Relaxed structures from a DFT study of Ru substituting for Co at the Σ5 (310)[001] symmetric tilt grain boundary in fluorite CoSi2

They can include metastable forms and reference structures, such as a clean host or a free molecule. Learned potentials proposed many of the starting structures, and made any amorphous part.

A periodic cell (Co57RuSi116), relaxed in r2SCAN with the first 30 atoms held:
174
Lattice="10.6311 0 0 0 8.4046 0 0 0 24.8159" pbc="T T T"
Co 2.725 0.786 0.029
Si 3.656 7.072 0.006
Co 8.019 0.847 0.064
Si 0.061 6.964 0.959
Si 1.296 2.67 1.147
Si 9.299 2.707 1.142
Si 6.72 2.503 1.173
Si 3.938 2.69 1.153
Co 5.468 6.508 1.215
Co 7.831 4.404 1.833
Si 4.041 0.046 1.969
Si 6.635 0.032 1.978
Si 9.235 0.237 1.963
Si 1.421 0.259 1.953
Co 2.629 4.325 1.968
Co 8.079 4.057 22.852
Si 1.355 8.123 22.975
Si 9.35 8.109 22.986
Si 1.401 2.174 23.518
Si 9.254 2.189 23.509
Co 5.449 6.568 23.541
Si 6.733 2.352 23.583
Si 3.936 2.537 23.591
Co 0.077 6.292 23.7
Co 10.608 3.738 24.37
Si 6.377 4.64 24.621
Co 4.04 4.792 24.641
Si 8.87 5.306 24.746
Si 1.798 5.151 24.792
Si 7.248 7.15 24.793
Co 5.315 1.775 2.717
Co 10.606 1.853 2.802
Si 1.359 5.994 2.811
Si 9.257 6.001 2.771
Si 3.974 5.969 2.87
Si 6.681 6.009 3.001
Si 6.612 3.484 3.646
Si 9.235 3.534 3.608
Co 2.656 7.717 3.629
Si 1.341 3.509 3.657
Si 3.984 3.471 3.663
Co 8.002 7.727 3.668
Co 10.598 5.194 4.432
Si 1.316 0.988 4.486
Si 4 0.981 4.487
Si 6.621 0.976 4.5
Si 9.304 1.007 4.5
Co 5.305 5.148 4.552
Co 2.665 2.645 5.333
Co 7.944 2.67 5.307
Si 1.321 6.861 5.311
Si 3.981 6.862 5.332
Si 9.301 6.871 5.342
Si 6.637 6.872 5.365
Si 1.328 4.361 6.12
Si 9.286 4.354 6.138
Co 5.303 0.144 6.194
Co 10.625 0.143 6.161
Si 3.976 4.315 6.2
Si 6.642 4.337 6.214
Si 1.327 1.821 7.005
Si 6.632 1.831 7.037
Si 9.283 1.83 6.996
Co 2.658 6.018 7.008
Co 7.973 6.037 7.022
Si 3.964 1.811 7.051
Co 0.015 3.53 7.798
Si 1.338 7.703 7.79
Si 9.271 7.742 7.84
Co 5.309 3.514 7.915
Si 3.987 7.689 7.869
Si 6.617 7.689 7.894
Si 9.355 5.243 8.649
Co 2.595 0.934 8.749
Co 7.946 0.979 8.733
Si 1.308 5.224 8.669
Si 3.931 5.164 8.705
Si 6.709 5.158 8.698
Si 9.318 2.641 9.413
Si 1.295 2.68 9.499
Si 3.883 2.7 9.47
Co 0.027 7.039 9.522
Si 6.654 2.729 9.635
Co 5.31 6.781 9.626
Si 3.972 0.095 10.344
Si 6.587 0.132 10.36
Co 2.554 4.339 10.448
Co 8.187 4.323 10.359
Si 9.297 0.269 10.5
Si 1.274 0.296 10.582
Co 5.147 1.872 11.129
Si 1.369 6.206 11.096
Si 9.284 6.171 11.065
Si 6.685 5.822 11.161
Si 3.889 6.062 11.172
Co 10.541 2.124 11.284
Co 0.049 4.64 11.981
Co 6.566 3.659 12.227
Si 4.241 3.798 12.227
Si 1.762 3.08 12.344
Si 3.365 1.259 12.385
Si 6.924 1.422 12.434
Si 8.827 3.277 12.395
Ru 7.904 7.649 12.415
Co 2.601 7.56 12.471
Si 10.558 1.441 13.363
Co 5.119 1.952 13.634
Si 1.326 5.706 13.559
Si 6.674 5.679 13.575
Si 9.335 5.713 13.56
Si 3.896 5.917 13.586
Co 2.798 4.01 14.246
Co 7.988 4.044 14.385
Si 1.375 8.168 14.371
Si 9.225 8.154 14.431
Si 3.981 8.386 14.39
Si 6.555 8.396 14.411
Co 5.3 6.634 15.135
Si 1.363 2.413 15.182
Si 9.27 2.391 15.233
Co 0.018 6.544 15.228
Si 6.636 2.43 15.31
Si 3.927 2.409 15.433
Si 1.395 4.871 16.03
Co 2.611 0.68 16.079
Co 7.959 0.692 16.074
Si 4.008 4.928 16.07
Si 6.636 4.933 16.079
Si 9.273 4.889 16.07
Co 0.026 3.211 16.848
Si 1.32 7.398 16.924
Si 3.994 7.433 16.919
Si 6.621 7.421 16.907
Si 9.302 7.409 16.916
Co 5.31 3.261 16.98
Si 9.305 1.545 17.743
Co 2.679 5.74 17.737
Si 1.322 1.532 17.762
Si 3.981 1.528 17.785
Si 6.636 1.549 17.769
Co 7.955 5.751 17.754
Si 9.298 4.043 18.543
Si 1.339 4.048 18.556
Si 3.979 4.074 18.643
Si 6.647 4.085 18.629
Co -0.001 8.26 18.585
Co 5.317 8.258 18.612
Co 2.652 2.366 19.439
Co 7.973 2.384 19.439
Si 1.344 6.576 19.43
Si 9.299 6.579 19.427
Si 3.985 6.581 19.472
Si 6.656 6.59 19.473
Si 9.3 0.7 20.232
Co 10.616 4.872 20.218
Si 1.352 0.665 20.255
Si 4.006 0.714 20.308
Si 6.637 0.715 20.287
Co 5.31 4.896 20.342
Si 1.275 3.159 21.071
Si 3.921 3.244 21.115
Si 6.693 3.245 21.123
Si 9.33 3.174 21.09
Co 2.67 7.438 21.179
Co 8.026 7.466 21.163
Si 1.318 5.744 21.851
Si 6.734 5.71 21.903
Si 9.331 5.725 21.917
Co 10.629 1.367 21.963
Co 5.315 1.627 22.038
Si 3.955 5.66 22.063
Co 2.453 4.04 22.78
Si 4.028 8.317 22.786
Si 6.657 8.32 22.756

A periodic cell (Co57RuSi116), relaxed in r2SCAN with the first 30 atoms held:
174
Lattice="10.6311 0 0 0 8.4046 0 0 0 24.8159" pbc="T T T"
Co 2.725 0.786 0.029
Si 3.656 7.072 0.006
Co 8.019 0.847 0.064
Si 0.061 6.964 0.959
Si 1.296 2.67 1.147
Si 9.299 2.707 1.142
Si 6.72 2.503 1.173
Si 3.938 2.69 1.153
Co 5.468 6.508 1.215
Co 7.831 4.404 1.833
Si 4.041 0.046 1.969
Si 6.635 0.032 1.978
Si 9.235 0.237 1.963
Si 1.421 0.259 1.953
Co 2.629 4.325 1.968
Co 8.079 4.057 22.852
Si 1.355 8.123 22.975
Si 9.35 8.109 22.986
Si 1.401 2.174 23.518
Si 9.254 2.189 23.509
Co 5.449 6.568 23.541
Si 6.733 2.352 23.583
Si 3.936 2.537 23.591
Co 0.077 6.292 23.7
Co 10.608 3.738 24.37
Si 6.377 4.64 24.621
Co 4.04 4.792 24.641
Si 8.87 5.306 24.746
Si 1.798 5.151 24.792
Si 7.248 7.15 24.793
Co 5.315 1.776 2.72
Co 10.606 1.851 2.803
Si 1.355 5.993 2.817
Si 9.259 5.999 2.776
Si 3.972 5.971 2.87
Si 6.681 6.009 3
Si 9.24 3.532 3.611
Co 2.65 7.717 3.632
Si 1.334 3.511 3.656
Si 3.981 3.472 3.664
Si 6.617 3.483 3.653
Co 8.006 7.726 3.669
Co 10.597 5.19 4.442
Si 1.307 0.981 4.497
Si 3.99 0.984 4.487
Si 6.63 0.98 4.499
Si 9.315 0.999 4.515
Co 5.302 5.153 4.549
Co 2.645 2.648 5.332
Co 7.965 2.665 5.315
Si 1.312 6.865 5.324
Si 3.971 6.862 5.337
Si 9.31 6.875 5.346
Si 6.639 6.876 5.362
Si 1.311 4.355 6.146
Co 5.305 0.146 6.179
Co 10.624 0.136 6.189
Si 3.949 4.332 6.184
Si 6.664 4.346 6.19
Si 9.298 4.351 6.165
Si 1.313 1.823 7.022
Si 3.956 1.804 7.034
Si 6.654 1.816 7.04
Si 9.289 1.83 7.035
Co 2.629 6.033 7.021
Co 7.986 6.053 7.018
Co 5.314 3.507 7.837
Si 3.973 7.705 7.85
Co 0.01 3.525 7.85
Si 1.289 7.693 7.882
Si 6.628 7.71 7.873
Si 9.308 7.724 7.899
Si 6.641 5.191 8.643
Co 2.592 0.948 8.736
Si 1.329 5.188 8.708
Si 3.971 5.174 8.66
Si 9.323 5.214 8.677
Co 7.971 0.973 8.763
Si 3.949 2.667 9.426
Si 9.296 2.69 9.514
Si 1.307 2.689 9.556
Si 6.622 2.712 9.582
Co 5.297 6.838 9.587
Co -0.001 6.917 9.639
Si 3.949 0.111 10.338
Co 8.008 4.39 10.297
Si 6.599 0.114 10.363
Co 2.706 4.326 10.405
Si 1.295 0.216 10.539
Si 9.26 0.22 10.543
Co 5.177 1.845 11.132
Si 1.386 6.05 11.134
Si 3.931 6.067 11.148
Si 9.196 6.117 11.147
Si 6.639 5.921 11.167
Co 10.556 2.011 11.307
Si 1.791 3.139 12.145
Si 8.864 3.408 12.158
Si 4.277 3.78 12.212
Co 6.591 3.609 12.254
Si 3.357 1.272 12.388
Si 6.991 1.369 12.404
Co 2.657 7.536 12.435
Co 7.814 7.654 12.404
Si 10.598 1.209 13.307
Si 1.398 5.761 13.504
Si 9.214 5.855 13.486
Co 5.166 1.856 13.606
Si 6.656 5.7 13.553
Si 3.935 5.88 13.582
Ru 0.064 3.55 13.89
Co 2.755 4.024 14.252
Co 8.048 4.112 14.356
Si 1.47 8.158 14.386
Si 9.115 8.165 14.375
Si 4.011 8.356 14.38
Si 6.556 8.358 14.367
Co 0.012 6.489 15.126
Co 5.318 6.613 15.139
Si 6.626 2.467 15.244
Si 1.525 2.341 15.31
Si 9.123 2.375 15.313
Si 3.992 2.407 15.396
Si 1.433 4.911 16.048
Co 2.671 0.639 16.099
Co 7.934 0.672 16.056
Si 4.016 4.917 16.059
Si 6.648 4.932 16.068
Si 9.231 4.943 16.11
Co 0.023 3.251 16.739
Si 1.313 7.383 16.894
Si 4.032 7.409 16.937
Si 6.607 7.418 16.922
Si 9.31 7.411 16.883
Co 5.332 3.263 16.966
Si 1.321 1.537 17.742
Si 9.308 1.545 17.723
Co 2.687 5.745 17.741
Si 4.005 1.531 17.783
Si 6.64 1.544 17.758
Co 7.948 5.773 17.767
Si 1.328 4.049 18.532
Si 9.309 4.05 18.521
Co 0.003 8.261 18.545
Si 3.989 4.07 18.63
Si 6.653 4.09 18.626
Co 5.325 8.264 18.631
Co 2.637 2.372 19.417
Co 7.997 2.387 19.419
Si 1.346 6.582 19.425
Si 9.303 6.592 19.426
Si 3.99 6.582 19.48
Si 6.655 6.593 19.488
Si 1.344 0.66 20.244
Si 9.313 0.689 20.226
Co 10.616 4.87 20.198
Si 3.999 0.722 20.305
Si 6.651 0.726 20.288
Co 5.311 4.889 20.343
Si 1.276 3.16 21.068
Si 3.916 3.24 21.106
Si 6.701 3.241 21.114
Si 9.335 3.176 21.09
Co 2.667 7.441 21.177
Co 8.032 7.469 21.168
Si 1.312 5.74 21.845
Si 6.736 5.71 21.904
Si 9.339 5.722 21.911
Co 0 1.37 21.958
Co 5.316 1.628 22.034
Si 3.954 5.662 22.063
Co 2.454 4.04 22.777
Si 4.028 8.318 22.784
Si 6.656 8.321 22.755

A periodic cell (Co57RuSi116), relaxed in r2SCAN with the first 30 atoms held:
174
Lattice="10.6311 0 0 0 8.4046 0 0 0 24.8159" pbc="T T T"
Co 2.725 0.786 0.029
Si 3.656 7.072 0.006
Co 8.019 0.847 0.064
Si 0.061 6.964 0.959
Si 1.296 2.67 1.147
Si 9.299 2.707 1.142
Si 6.72 2.503 1.173
Si 3.938 2.69 1.153
Co 5.468 6.508 1.215
Co 7.831 4.404 1.833
Si 4.041 0.046 1.969
Si 6.635 0.032 1.978
Si 9.235 0.237 1.963
Si 1.421 0.259 1.953
Co 2.629 4.325 1.968
Co 8.079 4.057 22.852
Si 1.355 8.123 22.975
Si 9.35 8.109 22.986
Si 1.401 2.174 23.518
Si 9.254 2.189 23.509
Co 5.449 6.568 23.541
Si 6.733 2.352 23.583
Si 3.936 2.537 23.591
Co 0.077 6.292 23.7
Co 10.608 3.738 24.37
Si 6.377 4.64 24.621
Co 4.04 4.792 24.641
Si 8.87 5.306 24.746
Si 1.798 5.151 24.792
Si 7.248 7.15 24.793
Co 5.314 1.775 2.718
Co 10.605 1.853 2.804
Si 1.357 5.993 2.811
Si 9.256 6 2.773
Si 3.976 5.967 2.874
Si 6.675 6.005 3.003
Si 9.232 3.531 3.612
Co 2.655 7.716 3.631
Si 1.341 3.507 3.659
Si 3.984 3.471 3.665
Si 6.611 3.482 3.651
Co 7.999 7.726 3.667
Co 10.596 5.192 4.433
Si 1.313 0.986 4.489
Si 3.998 0.98 4.488
Si 6.619 0.975 4.502
Si 9.301 1.006 4.503
Co 5.303 5.144 4.561
Co 2.666 2.643 5.338
Co 7.941 2.665 5.317
Si 1.317 6.862 5.313
Si 3.978 6.859 5.336
Si 9.297 6.871 5.339
Si 6.632 6.874 5.364
Si 1.327 4.357 6.12
Si 9.278 4.356 6.139
Co 5.3 0.146 6.196
Co 10.617 0.142 6.166
Si 3.977 4.309 6.215
Si 6.636 4.33 6.227
Si 1.319 1.821 7.005
Si 9.274 1.829 7.014
Co 2.651 6.014 7.012
Co 7.966 6.04 7.018
Si 3.962 1.81 7.063
Si 6.637 1.822 7.054
Co 0.008 3.533 7.792
Si 1.325 7.697 7.795
Si 9.26 7.743 7.837
Co 5.314 3.5 7.938
Si 3.982 7.683 7.868
Si 6.614 7.689 7.888
Si 9.354 5.253 8.648
Co 2.583 0.928 8.746
Si 3.92 5.148 8.709
Si 1.292 5.232 8.67
Si 6.712 5.154 8.703
Co 7.947 0.972 8.775
Si 9.317 2.661 9.432
Si 1.286 2.677 9.493
Si 3.881 2.685 9.497
Co 0 7.06 9.54
Co 5.301 6.764 9.614
Si 6.652 2.752 9.689
Si 3.942 0.057 10.338
Si 6.579 0.068 10.35
Co 2.529 4.343 10.442
Co 8.2 4.37 10.359
Si 1.275 0.299 10.583
Si 9.271 0.288 10.58
Co 5.139 1.778 11.137
Si 1.374 6.222 11.085
Si 9.243 6.227 11.097
Si 6.698 5.877 11.176
Si 3.892 6.037 11.175
Co 10.56 2.118 11.291
Co 0.05 4.672 11.951
Si 4.168 3.733 12.206
Ru 6.585 3.595 12.269
Si 3.354 1.218 12.389
Si 6.956 1.241 12.405
Si 1.745 3.098 12.355
Si 8.918 3.277 12.439
Co 7.925 7.595 12.436
Co 2.59 7.539 12.472
Si 10.563 1.424 13.364
Si 1.325 5.713 13.55
Co 5.14 1.789 13.637
Si 6.708 5.745 13.586
Si 9.355 5.75 13.552
Si 3.907 5.889 13.586
Co 2.763 4.01 14.255
Co 8.04 4.115 14.413
Si 1.397 8.175 14.375
Si 9.199 8.154 14.364
Si 3.972 8.343 14.403
Si 6.572 8.341 14.394
Co 5.305 6.619 15.147
Si 1.362 2.402 15.192
Si 9.278 2.417 15.228
Si 6.648 2.46 15.232
Co 0.027 6.572 15.218
Si 3.947 2.397 15.401
Co 7.967 0.7 16.03
Si 1.386 4.882 16.029
Co 2.617 0.681 16.087
Si 4.006 4.915 16.059
Si 6.655 4.94 16.086
Si 9.304 4.916 16.092
Co 0.032 3.215 16.86
Si 1.324 7.399 16.925
Si 4.004 7.432 16.92
Si 6.628 7.434 16.906
Si 9.307 7.428 16.901
Co 5.328 3.26 16.95
Si 6.649 1.549 17.74
Si 9.303 1.546 17.727
Co 2.684 5.739 17.733
Si 1.327 1.537 17.762
Si 3.994 1.538 17.771
Co 7.965 5.772 17.762
Si 9.298 4.049 18.543
Si 1.348 4.053 18.56
Si 3.994 4.069 18.624
Si 6.653 4.09 18.613
Co 0.003 8.265 18.58
Co 5.324 8.267 18.611
Co 2.662 2.369 19.434
Co 7.974 2.384 19.428
Si 1.348 6.579 19.428
Si 9.308 6.589 19.431
Si 3.991 6.584 19.465
Si 6.658 6.597 19.474
Si 9.302 0.703 20.226
Co 10.62 4.875 20.218
Si 1.356 0.67 20.252
Si 4.011 0.716 20.305
Si 6.641 0.72 20.284
Co 5.315 4.896 20.331
Si 1.28 3.159 21.067
Si 3.927 3.247 21.112
Si 6.695 3.245 21.117
Si 9.33 3.175 21.086
Co 2.673 7.441 21.174
Co 8.029 7.471 21.164
Si 1.322 5.746 21.851
Si 6.733 5.711 21.9
Si 9.332 5.726 21.916
Co 10.63 1.367 21.961
Co 5.316 1.628 22.037
Si 3.96 5.662 22.056
Co 2.456 4.041 22.778
Si 4.03 8.317 22.784
Si 6.658 8.321 22.756

A periodic cell (Co57RuSi116), relaxed in r2SCAN with the first 30 atoms held:
174
Lattice="10.6311 0 0 0 8.4046 0 0 0 24.8159" pbc="T T T"
Co 2.725 0.786 0.029
Si 3.656 7.072 0.006
Co 8.019 0.847 0.064
Si 0.061 6.964 0.959
Si 1.296 2.67 1.147
Si 9.299 2.707 1.142
Si 6.72 2.503 1.173
Si 3.938 2.69 1.153
Co 5.468 6.508 1.215
Co 7.831 4.404 1.833
Si 4.041 0.046 1.969
Si 6.635 0.032 1.978
Si 9.235 0.237 1.963
Si 1.421 0.259 1.953
Co 2.629 4.325 1.968
Co 8.079 4.057 22.852
Si 1.355 8.123 22.975
Si 9.35 8.109 22.986
Si 1.401 2.174 23.518
Si 9.254 2.189 23.509
Co 5.449 6.568 23.541
Si 6.733 2.352 23.583
Si 3.936 2.537 23.591
Co 0.077 6.292 23.7
Co 10.608 3.738 24.37
Si 6.377 4.64 24.621
Co 4.04 4.792 24.641
Si 8.87 5.306 24.746
Si 1.798 5.151 24.792
Si 7.248 7.15 24.793
Co 5.313 1.776 2.717
Co 10.605 1.855 2.801
Si 1.357 5.995 2.812
Si 9.255 6.002 2.772
Si 3.972 5.971 2.87
Si 6.678 6.008 3
Si 6.61 3.484 3.647
Si 9.232 3.533 3.611
Co 2.653 7.72 3.63
Si 1.337 3.512 3.656
Si 3.983 3.474 3.662
Co 7.998 7.729 3.666
Co 10.595 5.195 4.433
Si 1.314 0.992 4.487
Si 3.995 0.984 4.487
Si 6.618 0.979 4.499
Si 9.301 1.01 4.5
Co 5.3 5.15 4.552
Co 2.662 2.653 5.331
Co 7.941 2.668 5.313
Si 1.314 6.868 5.313
Si 3.976 6.865 5.334
Si 9.297 6.874 5.336
Si 6.628 6.878 5.358
Si 1.322 4.363 6.122
Si 9.278 4.359 6.137
Co 5.3 0.149 6.192
Co 10.616 0.149 6.16
Si 3.969 4.324 6.203
Si 6.636 4.335 6.211
Si 1.315 1.829 6.999
Si 3.97 1.823 7.045
Si 6.635 1.828 7.049
Si 9.273 1.836 7.01
Co 2.645 6.029 7.009
Co 7.958 6.04 7.008
Co 0.001 3.536 7.801
Si 1.322 7.717 7.811
Si 9.25 7.746 7.812
Co 5.315 3.518 7.916
Si 3.982 7.696 7.877
Si 6.614 7.701 7.886
Si 9.334 5.25 8.644
Co 2.602 0.953 8.722
Si 1.283 5.241 8.655
Si 3.93 5.171 8.691
Si 6.699 5.171 8.696
Co 7.95 0.975 8.763
Si 9.303 2.672 9.441
Si 1.288 2.671 9.491
Si 3.89 2.692 9.475
Co 10.591 7.052 9.515
Si 6.676 2.762 9.636
Co 5.311 6.793 9.617
Si 3.959 0.122 10.36
Si 6.583 0.109 10.375
Co 2.537 4.346 10.408
Co 8.165 4.38 10.363
Si 1.247 0.297 10.51
Si 9.264 0.291 10.569
Si 1.313 6.178 11.048
Co 5.192 1.888 11.13
Si 3.898 6.028 11.132
Si 9.215 6.245 11.101
Si 6.688 5.886 11.178
Co 10.546 2.116 11.291
Co 10.607 4.66 11.963
Co 6.6 3.639 12.229
Si 4.282 3.814 12.201
Si 1.721 3.171 12.316
Si 6.973 1.35 12.417
Si 3.42 1.394 12.421
Si 8.82 3.245 12.375
Ru 2.607 7.613 12.449
Co 7.894 7.633 12.44
Si 10.57 1.442 13.37
Co 5.192 1.946 13.648
Si 1.31 5.647 13.557
Si 6.692 5.722 13.561
Si 9.322 5.742 13.557
Si 3.918 5.863 13.61
Co 2.814 3.939 14.232
Co 7.994 4.082 14.377
Si 9.219 8.144 14.368
Si 4.023 8.398 14.42
Si 6.593 8.363 14.379
Si 1.364 8.176 14.455
Co 5.322 6.621 15.14
Si 1.368 2.381 15.206
Si 9.265 2.41 15.227
Co 0.018 6.529 15.227
Si 6.674 2.437 15.311
Si 3.962 2.38 15.441
Co 7.981 0.678 16.048
Si 1.401 4.856 16.022
Co 2.637 0.676 16.119
Si 4.02 4.909 16.064
Si 6.649 4.93 16.086
Si 9.28 4.884 16.078
Co 0.029 3.204 16.852
Si 1.327 7.384 16.929
Si 4.012 7.417 16.921
Si 6.637 7.419 16.912
Si 9.314 7.408 16.911
Co 5.334 3.254 16.983
Si 9.31 1.533 17.738
Co 2.687 5.723 17.727
Si 1.325 1.532 17.773
Si 4.005 1.531 17.802
Si 6.656 1.533 17.758
Co 7.966 5.751 17.762
Si 9.305 4.037 18.544
Si 1.345 4.042 18.561
Si 3.991 4.064 18.642
Si 6.658 4.084 18.634
Co 0.009 8.254 18.585
Co 5.328 8.251 18.615
Co 2.659 2.364 19.446
Co 7.979 2.377 19.434
Si 1.354 6.567 19.429
Si 9.308 6.578 19.43
Si 3.989 6.574 19.468
Si 6.664 6.587 19.477
Si 9.307 0.695 20.23
Co 10.621 4.868 20.22
Si 1.357 0.661 20.259
Si 4.013 0.708 20.31
Si 6.643 0.713 20.29
Co 5.315 4.893 20.342
Si 1.278 3.155 21.073
Si 3.927 3.243 21.119
Si 6.697 3.24 21.121
Si 9.332 3.171 21.09
Co 2.675 7.434 21.177
Co 8.031 7.465 21.166
Si 1.321 5.742 21.853
Si 6.736 5.708 21.904
Si 9.335 5.723 21.917
Co -0.001 1.365 21.963
Co 5.317 1.625 22.039
Si 3.958 5.657 22.064
Co 2.455 4.039 22.781
Si 4.029 8.316 22.786
Si 6.659 8.319 22.757

A periodic cell (Co57RuSi116), relaxed in r2SCAN with the first 30 atoms held:
174
Lattice="10.6311 0 0 0 8.4046 0 0 0 24.8159" pbc="T T T"
Co 2.725 0.786 0.029
Si 3.656 7.072 0.006
Co 8.019 0.847 0.064
Si 0.061 6.964 0.959
Si 1.296 2.67 1.147
Si 9.299 2.707 1.142
Si 6.72 2.503 1.173
Si 3.938 2.69 1.153
Co 5.468 6.508 1.215
Co 7.831 4.404 1.833
Si 4.041 0.046 1.969
Si 6.635 0.032 1.978
Si 9.235 0.237 1.963
Si 1.421 0.259 1.953
Co 2.629 4.325 1.968
Co 8.079 4.057 22.852
Si 1.355 8.123 22.975
Si 9.35 8.109 22.986
Si 1.401 2.174 23.518
Si 9.254 2.189 23.509
Co 5.449 6.568 23.541
Si 6.733 2.352 23.583
Si 3.936 2.537 23.591
Co 0.077 6.292 23.7
Co 10.608 3.738 24.37
Si 6.377 4.64 24.621
Co 4.04 4.792 24.641
Si 8.87 5.306 24.746
Si 1.798 5.151 24.792
Si 7.248 7.15 24.793
Co 5.314 1.779 2.716
Co 10.605 1.856 2.801
Si 1.36 6 2.81
Si 9.254 6.006 2.771
Si 3.972 5.974 2.87
Si 6.68 6.012 3
Si 6.609 3.49 3.647
Si 9.236 3.539 3.608
Co 2.654 7.726 3.627
Si 1.335 3.516 3.656
Si 3.985 3.479 3.663
Co 8 7.734 3.666
Co 10.595 5.205 4.431
Si 1.315 0.997 4.488
Si 3.992 0.994 4.484
Si 6.624 0.989 4.497
Si 9.3 1.016 4.502
Co 5.303 5.158 4.552
Co 2.661 2.659 5.333
Co 7.944 2.681 5.311
Si 1.311 6.881 5.307
Si 3.982 6.879 5.327
Si 9.302 6.887 5.338
Si 6.629 6.889 5.359
Si 1.326 4.377 6.121
Si 9.278 4.372 6.135
Co 5.3 0.166 6.185
Co 10.619 0.16 6.166
Si 3.969 4.334 6.201
Si 6.641 4.349 6.213
Si 1.317 1.843 7.004
Si 6.634 1.844 7.043
Si 9.278 1.851 7.01
Co 2.649 6.051 6.994
Co 7.966 6.059 7.012
Si 3.963 1.834 7.054
Co 0.003 3.557 7.798
Si 1.324 7.731 7.812
Si 9.266 7.761 7.834
Co 5.312 3.528 7.915
Si 3.978 7.723 7.863
Si 6.616 7.718 7.88
Si 1.283 5.272 8.642
Si 9.342 5.271 8.647
Co 2.589 0.97 8.747
Si 3.95 5.205 8.667
Si 6.691 5.189 8.69
Co 7.95 0.993 8.75
Si 9.301 2.689 9.434
Si 1.291 2.715 9.497
Si 3.889 2.726 9.49
Co 10.619 7.06 9.549
Si 6.664 2.767 9.643
Co 5.312 6.826 9.601
Si 3.954 0.131 10.348
Co 8.156 4.401 10.346
Si 6.597 0.123 10.365
Co 2.557 4.43 10.365
Si 1.278 0.329 10.572
Si 9.252 0.303 10.551
Co 5.169 1.855 11.133
Si 3.892 6.123 11.149
Si 1.386 6.277 11.1
Si 9.181 6.279 11.092
Si 6.664 5.893 11.169
Co 10.527 2.113 11.286
Co 10.608 4.731 11.894
Si 1.692 3.183 12.108
Si 4.299 3.817 12.078
Co 6.594 3.634 12.203
Si 3.389 1.347 12.441
Si 6.956 1.351 12.413
Si 8.831 3.281 12.353
Co 7.873 7.629 12.434
Co 2.603 7.635 12.486
Si 10.541 1.425 13.363
Si 1.3 5.696 13.529
Si 9.316 5.73 13.543
Si 3.924 5.931 13.542
Si 6.681 5.705 13.551
Co 5.176 1.885 13.656
Ru 2.854 3.812 14.124
Co 7.989 4.063 14.367
Si 9.198 8.141 14.356
Si 1.389 8.164 14.397
Si 3.994 8.352 14.403
Si 6.588 8.355 14.374
Co 5.315 6.609 15.13
Si 9.262 2.396 15.231
Co 0.016 6.534 15.204
Si 1.312 2.305 15.252
Si 6.665 2.42 15.311
Si 4.013 2.292 15.493
Si 1.379 4.834 16.015
Co 2.636 0.619 16.126
Co 7.973 0.667 16.053
Si 4.031 4.891 16.074
Si 6.644 4.911 16.081
Si 9.287 4.874 16.065
Co 0.008 3.187 16.876
Si 1.309 7.354 16.925
Si 4.019 7.384 16.928
Si 6.628 7.405 16.904
Si 9.315 7.396 16.902
Co 5.341 3.234 17.007
Si 9.301 1.514 17.748
Co 2.679 5.704 17.724
Si 1.326 1.511 17.773
Si 3.995 1.502 17.821
Si 6.66 1.514 17.769
Co 7.964 5.742 17.752
Si 1.34 4.026 18.561
Si 9.296 4.031 18.552
Si 3.985 4.05 18.644
Si 6.663 4.075 18.641
Co 0.005 8.238 18.586
Co 5.328 8.232 18.62
Co 7.978 2.365 19.445
Si 1.351 6.555 19.428
Si 9.304 6.566 19.427
Co 2.654 2.351 19.45
Si 3.984 6.559 19.469
Si 6.665 6.572 19.477
Si 9.309 0.683 20.235
Co 10.62 4.86 20.222
Si 1.351 0.649 20.262
Si 4.012 0.696 20.315
Si 6.64 0.702 20.294
Co 5.313 4.882 20.343
Si 1.277 3.15 21.076
Si 3.922 3.235 21.121
Si 6.697 3.234 21.125
Si 9.332 3.164 21.093
Co 2.674 7.426 21.178
Co 8.029 7.456 21.165
Si 1.317 5.737 21.854
Si 6.731 5.703 21.906
Si 9.336 5.72 21.918
Co 0 1.362 21.966
Co 5.316 1.619 22.04
Si 3.961 5.652 22.065
Co 2.455 4.038 22.782
Si 4.027 8.311 22.786
Si 6.661 8.316 22.756
